DFT results

[r2SCAN ΔSCF on r2SCAN+rVV10 geometries] adsorbate-free Mo (110) facet, surface Mo atom (bonded to 10 Mo, and to F of the adsorbate; level with the adsorbate-free surface's top heavy atom; one of 2 alike) beside reacted HF (split into F (on Mo) and H (on Mo)), 0.89 nm⁻² coverage (remark: its lab check passed, but had no case like this; other products may be lower): core-level Mo 3d5/2 binding energy (from the Fermi level, calibrated to one measured line) = 227.80 eV, core-level Mo 3d5/2 binding-energy shift (relative to the substrate's own line) = -0.10 eV, initial-state part of the Mo 3d5/2 shift (relative to the substrate's own line) = 0.10 eV, final-state (screening) part of the Mo 3d5/2 shift (relative to the substrate's own line) = -0.20 eV